When Ni5Pd4CoFe (space group Cm) is calculated with DFT (r2SCAN), the volumetric mass density is 10.14 g/cm3, the average nearest-neighbor distance is 2.496 angstrom, the lattice constant a is 13.19 angstrom, the lattice parameter b is 3.674 angstrom, the lattice parameter c is 5.843 angstrom and the β (conventional cell) is 105.3 degrees. When the point defect V_Zn× in ZnMo2O4 (space group P-1) (42-atom supercell, elemental reference states) is calculated with r2SCAN+SOC (remark: doubtful: it includes the strain energy of another functional's geometry), the formation energy is 0.47 eV.